Computed values

* KBa15Sn8Te24 (P1): HSEsol V/N 39.1 A^3/atom